Task: estimate the transition-state theory on optB88-vdW//r²SCAN+rVV10 result for the reaction MoO2Cl2 → MoOCl* + O* + Cl* (in which further bonds part too) on clean (0001) surface of ruthenium (lateral cell area 1.01 nm², under 10 Pa of gas) (remark: r2SCAN+rVV10 missed its lab check on sticking probabilities; a higher saddle may lie on the way; the adsorbed molecule has a nearly broken bond; the saddle may be that of another motion; with estimated vibrations).
Answer: log10 of the first-order rate constant for reaction of the adsorbed species, in s⁻¹, at 250 °C 7.9

Task: estimate the LC-ωPBE-D3(BJ)/SMD//B3LYP-D4 result for OH⁻-induced rupture of the Si–Si bond in the model SiGe cluster SiH$_{2}$(OH)-Si(GeH$_{3}$)$_{3}$ in water (3 additional explicit water molecules, 1 M etchant, associative mechanism) (remark: this method missed its lab check).
Answer: Gibbs energy change ΔG for forming the prereaction complex from the separated reactants at 25 °C -6.7 kJ mol⁻¹, ΔG$_{TS1}$ relative to the sum of the isolated reactants (Si–O bond making, T = 25 °C) 47.3 kJ mol⁻¹, ΔG(INT1, adduct) at 25 °C relative to separated reactants 18.0 kJ mol⁻¹, G(INT2) − G(separated reactants) at 25 °C (bond broken, new group on the center) -7.0 kJ mol⁻¹, ΔG(TS3, H transfer) vs. separated reactants at 25 °C 3.0 kJ mol⁻¹ and ΔG of the product complex vs. separated reactants (25 °C) -82.2 kJ mol⁻¹

Task: estimate the DFT (r2SCAN) result for polar orthorhombic (Pca21) Hf0.25Zr0.75O2 with Ca on 3.12% of the cation sites and compensating vacancies on 1.56% of the O sites (stress-free, one quasi-random Zr24Hf7CaO63 cell, single domain, axis 1 the long one and 3 along the polarization as counted from fluorite) (remark: not checked against measurements).
Answer: C44 83 GPa, C55 77 GPa and C66 112 GPa

Q: What does PBE0-D3(BJ) give for the gas-phase reaction Zr(NMe2)3(Me-amd) → Zr(NMe2)3 + Me-amd (Me-amd: N,N'-dimethylacetamidinato)?
A: The d$_{min}$(Zr-N) to the leaving ligand in the reactant is 2.224 Å, the longest zirconium-nitrogen distance to the departing ligand in the reactant is 2.320 Å, the overall Wiberg-Mayer bond order between the leaving ligand and the rest of the complex is 0.94, the atoms-in-molecules (AIM) charge on the leaving ligand in the reactant is -0.66 e and the electronic dissociation energy to frozen fragments is 503 kJ mol⁻¹.

Task: estimate the ωB97M-V/SMD//B3LYP-D4 result for the transition state in the aqueous cleavage of the Ga-O bond of Ga(OH)2(H2O)-OZn(OH)(H2O)2 (a cluster model of an oxide of In, Ga, Zn or Sn, such as IGZO or ITO) by water (3 further explicit waters, in pure water, hydrolysis; at this point: Ga-O breaks).
Answer: WBI of the Ga–O bond to the leaving group 0.17, central Ga atomic charge (IAO) 1.30 e and IAO charge on the leaving O -1.08 e

Q: What does transition-state theory on PBEsol with r²SCAN+rVV10's prefactor give for a single Ru adatom on Cu(111) with Zn in a quarter of its top layer (remark: not checked against measurements; the added element's arrangement is assumed)?
A: The single-path hopping rate in the most favourable direction at 25 °C is 1.2e+09 s⁻¹, the single-path hopping rate in the most favourable direction at 100 °C is 5.4e+09 s⁻¹, the single-path hopping rate in the most favourable direction at 250 °C is 2.9e+10 s⁻¹ and the single-path hopping rate in the most favourable direction at 400 °C is 7.3e+10 s⁻¹.

Q: What does DFT (r2SCAN) give for an excess chlorine atom in a-Ta$_{2}$N (in one cell, at the most stable site, with nearby atoms Ta 2.40, Ta 2.63, Ta 2.81, Ta 2.83, Ta 2.87, Ta 2.89 Å away, without zero-point energy) (remark: not checked against measurements; a most stable site has a host atom moved to another place, and a lower one may have been missed; a learned potential made the glass)?
A: The solution energy per atom at the most stable site relative to Cl$_{2}$ gas is -0.77 eV.

Task: estimate the LAK ΔSCF on r²SCAN geometries result for an O atom (of a hydroxyl; neighbours Ga at 1.88 Å (which has 4 O), Ga at 1.99 Å (5 O); H at 0.983 Å; 0.98 Å from the defect) at interstitial H (charge +1; as a hydroxyl; nearest metals Ga at 2.4 Å, Ga at 2.5 Å, Ga at 2.7 Å, Ga at 3.1 Å and Ga at 3.3 Å) in Ga$_{2}$O$_{3}$ in the amorphous state (remark: a learned potential made the glass; includes a lasting rearrangement of the glass; without the cell's charged background, about 0.2 eV higher per unit of positive charge).
Answer: E$_{B}$(O 1s) − ⟨E$_{B}$(O 1s, defect-free film)⟩ 1.37 eV

Task: estimate the ωB97M-V/SMD//B3LYP-D4 result for breaking of the Ga–N bond in the GaN model compound Ga(OH)$_{2}$(H$_{2}$O)-NHGa(OH)$_{2}$(H$_{2}$O) by the HO$_{2}$⁻ ion (its O–O bond remaining unbroken) under aqueous conditions (3 additional explicit waters, etchant concentration 1 mol/L, via initial coordination of the entering group to the metal) (remark: this method missed its lab check; the metal has fewer neighbors than in many solids, so may react far more easily than its film; the metal may hold too few waters; ωB97M-V's barriers on metals are below measured ones; forms with a further bridge, which can be much lower, were left out).
Answer: gas-phase electronic energy term in the Gibbs free energy barrier ΔG‡ at 25 °C 44.1 kJ mol⁻¹, continuum solvation contribution to ΔG‡ at 25 °C 28.8 kJ mol⁻¹, zero-point vibrational energy (ZPVE) contribution to the Gibbs energy of activation at 25 °C -5.1 kJ mol⁻¹, thermal enthalpy contribution to ΔG‡ at 25 °C -2.1 kJ mol⁻¹ and entropic contribution (−TΔS‡) to the Gibbs free energy of activation at 25 °C 5.6 kJ mol⁻¹

Q: What does ωB97X-D3(BJ) give for gaseous HfCl3I⁻ (doublet, anion of: trichloroiodohafnium)?
A: The Hf partial atomic charge (Hirshfeld) is 0.31 e, the per-atom Cl Hirshfeld charge is -0.33 e, the I partial atomic charge (Hirshfeld) is -0.34 e, the net Hirshfeld spin population at the Hf site is 0.83, the Hirshfeld ρ$_{s}$ per Cl atom is 0.04 and the net Hirshfeld spin population at the I site is 0.06.

Task: estimate the PBEsol on rescaled r²SCAN geometries result for interstitial He in Rh (space group Fm-3m) (most stable site, He taken from He gas) (remark: not checked against measurements).
Answer: heat of solution without zero-point correction 5.16 eV and zero-point-corrected dissolution energy (zero-point term from r²SCAN) 5.25 eV

Task: estimate the PBEsol on rescaled r²SCAN geometries result for $\mathrm{F_{i}}$ in TaN (space group P$\bar{6}$m2, hexagonal) (HF and H$_{2}$ partial pressures of 1 bar each, compound formation neglected) (remark: not checked against measurements).
Answer: base-10 logarithm of the solid solubility of fluorine at 100 °C in atoms per matrix atom -60.2, base-10 logarithm of the solid solubility of fluorine at 400 °C in atoms per matrix atom -35.9 and base-10 logarithm of the solid solubility of fluorine at 800 °C in atoms per matrix atom -24.5

Q: What does DFT (PBEsol) give for polar orthorhombic Hf$_{0.5}$Zr$_{0.5}$O$_{2}$ (space group 29) with cation-site B at 12.5% and compensating O vacancies on 3.12% of the O sublattice (stress-free, one Hf$_{14}$Zr$_{14}$B$_{4}$O$_{62}$ SQS, monodomain, 1 = long axis, 3 = polarization direction with fluorite as the nonpolar reference) (remark: not checked against measurements)?
A: The C11 is 290 GPa, the C22 is 289 GPa, the C33 is 334 GPa, the C23 is 97 GPa, the C13 is 95 GPa and the C12 is 96 GPa.

Task: estimate the DFT (r2SCAN) result for an O atom (bonded to 1 In and 3 Zn; 2.97 Å from the defect) at an O vacancy (charge +2; the missing O was bonded to 1 In, 1 Ga and 1 Zn; nearest metals Ga at 2.1 Å, Zn at 2.1 Å, In at 2.5 Å, Ga at 3.0 Å and Zn at 3.4 Å) in InGaZnO$_{4}$ in the amorphous state (remark: not checked against measurements; a learned potential made the glass; without the cell's charged background, about 0.2 eV higher per unit of positive charge; with the core hole its sign may differ).
Answer: initial-state O 1s core-level shift (CLS) from the mean O binding energy in the defect-free film 0.36 eV and O 1s binding energy shift in the initial-state approximation, relative to the same atom without the defect 0.32 eV

Q: What does DFT (LDA) give for yttrium-doped bulk AlN in the graphite-like hexagonal phase (sheets held planar, 8.33% total doping on a cation basis, alternating doped and undoped sheets) (Al$_{44}$Y$_{4}$N$_{48}$ periodic cell, no epitaxial constraint, relaxed lattice) (remark: not checked against measurements)?
A: The a is 3.327 Å and the c-axis length is 4.231 Å.

Q: What does LC-ωPBE give for a Si dangling bond (backed by two N and one O) near the interface of Si4O5N2 on Si(001) (1.9 Å into the amorphous Si4O5N2 from interface 1, total charge 0, reaction: Si• + H2O → Si-OH + H) (remark: one path at one site in one model; an end point may not be fully relaxed; the path dips below its start; not checked against measurements)?
A: The ΔE$_{IS}$ vs. DB⁰ + H$_{2}$O(g) is -0.24 eV.

Q: What does PBEsol on r²SCAN geometries give for Bi interstitial in hydrogenated amorphous silicon carbonitride (a-SiCN:H, 39 at.% H) (net charge -1, Fermi energy at midgap, cell average over ground-state sites) (remark: not checked against measurements; the glass is a bond-switching model)?
A: The E$_{sol}$ vs. bulk Bi is 1.94 eV and the solution energy with a gas-phase Bi atom as reference is -0.96 eV.

Task: estimate the r²SCAN+rVV10//rev-vdW-DF2 result for CH2OH adsorbed on Al-terminated RuAl(100) (remark: the same calculation in rev-vdW-DF2 missed its lab check).
Answer: formation energy E$_{f}$ with respect to gaseous CH$_{4}$, H$_{2}$O and H$_{2}$ 0.68 eV

Task: estimate the optB88-vdW//rev-vdW-DF2 result for CCHCHCHCHC adsorbed on Si-terminated Mo3Si(110) (remark: the same calculation in rev-vdW-DF2 missed its lab check).
Answer: formation energy relative to CH$_{4}$(g) and H$_{2}$(g) 7.06 eV

Task: estimate the DFT (PBEsol) result for O at the Cu(111)/TiN(111) coincidence interface with Ti-terminated TiN (one impurity atom per 0.66 nm², near-coincidence match of 4:3 surface cells, in-plane rotation 30°, misfit accommodated by straining TiN -2.4% and -2.4%) (remark: the same calculation in r2SCAN missed its lab check; an idealized interface, with no sites tried inside the TiN; the conductor would break within itself first).
Answer: Rice-Wang change in cleavage work per impurity atom (negative when embrittling), impurity left on the TiN side of the cleaved interface -2.71 eV

Task: estimate the r²SCAN+rVV10 result for MoF6 adsorbed on bare rutile SnO2(110) (coverage 0.78 per nm², intact) (remark: the gap nearly closes, so it's sensitive to the cell and method; at best metastable, as a reacted form is lower in r2SCAN+rVV10).
Answer: adsorbate charge state from Bader charge analysis (net charge, electron gain negative) -0.11 e and adsorption-induced vacuum level shift -0.75 eV

Q: What does HISS give for a stack of nitrided GeO2 on Ge(001) (at interface 1) (remark: one small model of the interface; the same calculation in HSE06 missed its lab check)?
A: The valence band discontinuity, E$_{v}$(Ge) − E$_{v}$(amorphous GeO$_{2}$) is 4.01 eV and the conduction band offset (CBO) of amorphous GeO$_{2}$ relative to Ge, positive if the amorphous GeO$_{2}$ CBM is higher is 1.35 eV.

Task: estimate the DFT (PBEsol) result for the band of the antisymmetric deformation of CH3 bonded to Si (mixed with the antisymmetric deformation of CH3 bonded to N; 4 modes per cell) at the reacting site after the step O-H* + SiMe2(NMe2)2 → O-SiMe2(NMe2)* + HNMe2 on hydroxylated α-Al$_{2}$O$_{3}$(0001) with a bridging OH density of 15.3 nm⁻² (cell area 1.4 nm²) (remark: such values missed their lab check in r2SCAN+rVV10; the product may have lower forms).
Answer: intensity-weighted band centre (harmonic) 1402 cm^-1

Q: What does LAK on r²SCAN geometries give for Bi-substituted 3C-SiC (F-43m) at a doping level of 1.8×10²¹ atoms/cm³ (3.7% of Si lattice positions) (periodic neutral impurities, r2SCAN lattice of the undoped host, spin-orbit coupling neglected) (remark: the same calculation in HSE06 missed its lab check)?
A: The E$_{F}$ relative to the VB edge is 2.755 eV, the electron conductivity effective mass is 0.401 m₀ and the bare plasma energy is 2.48 eV.